Computed values

crystal; symmetry; case; method; result
Sc2Mn2Ni3Rh; Fmmm; -; DFT (r2SCAN); "lattice constant a 6.606 Å; lattice constant b 8.220 Å; lattice constant c 8.394 Å; density 6.976 g/cm³; mean distance to the nearest neighbour 2.636 Å"
Cd2Hg3STe4; Cm; uniaxially strained by -1.6% along [010]; PBEsol0+SOC; volume 31.4 Å³ per atom